RbKLaYO4 [#10] was studied in DFT-HSE06, where its density equals 4.847 g/cm³, its mean distance to the nearest neighbour equals 2.478 Å, its lattice constant a equals 6.234 Å, its lattice constant b equals 3.589 Å, its lattice constant c equals 6.699 Å and its β of the conventional cell equals 107.9 °.